VN3S2Br2 (P-1, triclinic) by HSE06 → calculated least direct gap 1.63 eV, calculated band gap with spin-orbit coupling 1.56 eV
Lu3SbO7 (P-1, triclinic) by r²SCAN → calculated least direct gap 3.58 eV, calculated band gap with spin-orbit coupling 3.43 eV